r²SCAN+rVV10 gives the (001) facet of tetragonal Hf₂CuSb₃ (No. 115) a work function φ of 4.71 eV.

r²SCAN+rVV10 predicts that the (0001) surface of TlCoS2 (R-3m) (no spin) has a work function φ of 3.47 eV.

r²SCAN+rVV10 gives the (001) surface of ThAuAs (Pnma) a work function φ of 4.16 eV.

r2SCAN predicts that the (121) facet of orthorhombic Ca₃Si₄ (No. 71) has a work function φ of 3.49 eV.

r2SCAN gives the (112̄2) facet of hexagonal Lu₅Ir₃ (No. 193) a work function φ of 3.35 eV.

PBE gives the (110) surface of LaCe (P4/nmm) a work function φ of 2.97 eV.

r2SCAN predicts that the (011) facet of orthorhombic Dy₂NiSi₂ (No. 71) has a work function φ of 3.01 eV.

r²SCAN+rVV10 gives the (110) facet of orthorhombic YAu (No. 63) a work function φ of 3.90 eV.

r2SCAN gives the (001) facet of tetragonal KOs₂B₂ (No. 139) a work function φ of 1.06 eV.

r2SCAN gives the (001) surface of YOsSi (P4/nmm) a work function φ of 2.60 eV.

r2SCAN predicts that the (001) facet of tetragonal BaAl₂Ge₂ (No. 139) has a work function φ of 1.42 eV.

r2SCAN gives the (112) facet of tetragonal ScCu₃ (No. 139) a work function φ of 3.89 eV.